DFT results

An I atom (bonded to Hf) of intact adsorbed HfI4 on clean (100) surface of germanium with p(2×2) ordering of buckled dimers (coverage 0.78 × 10¹⁴ cm⁻²) was studied in r2SCAN ΔSCF on r2SCAN+rVV10 geometries (remark: its lab check passed, but had no case like this; less sure, as electrons probably drifted into a level that the hole pulls down; a charge-transfer final state, so the main line may lie higher), where its I 3d5/2 binding energy (referenced to the vacuum level of the adsorbate-free surface, calibrated to one measured line) equals 624.55 eV.

An I atom (bonded to Ti of the surface; one of 4 alike) of intact adsorbed SiI4 on bare TiN(100) (coverage 0.86 per nm²) was studied in RPBE ΔSCF on r2SCAN+rVV10 geometries (remark: its lab check passed, but had no case like this; partly dissociated, with a bond stretched by over 18%; at best metastable, as a reacted form is lower), where its BE(I 3d5/2) relative to the Fermi edge with single-line experimental calibration equals 619.13 eV.

Within r2SCAN ΔSCF on r2SCAN+rVV10 geometries, an I atom (bonded to Hf, and to Zr of the surface; accepting an H bond from O; one of 2 alike) of intact adsorbed HfI4 on hydroxylated monoclinic ZrO2(-111) surface (4.5 bridging OH/nm²) (coverage 0.75 × 10¹⁴ cm⁻²) (remark: its lab check passed, but had no case like this; a bond of the surface opens) is found to have an I 3d5/2 binding energy (referenced to the vacuum level of the adsorbate-free surface, calibrated to one measured line) of 623.98 eV.